DFT results

an NMR calculation (GIPAW in r2SCAN-L) gives AgCdF3 [Pnma] (element: Cd) a span of the ¹¹³Cd magnetic shielding tensor of 81 ppm.